## RuIr₅ [C2/m, monoclinic], -2.4% uniaxial strain along [001]
rVV10 results
mean density of states in a window of roughly ±0.2 eV centred on EF: 0.839 states/eV per atom